We ran r2SCAN+rVV10 on BaSn<sub>2</sub>Cl<sub>6</sub> (space group C2/m) and found that its average atomic basin volume of barium from Bader analysis is 26.9 Å^3, its average atomic basin volume of tin from Bader analysis is 26.1 Å^3 and its average atomic basin volume of chlorine from Bader analysis is 30.9 Å^3.